Calculated properties

crystal; symmetry; system; functional; result
(010)-oriented alpha-PbO2 surface; Pbcn; 8.9 Å thin film; GAM; electron affinity 6.83 eV
MnAsSe2S2; P-1; -; HSE06; largest spin moment on one atom 3.434 μB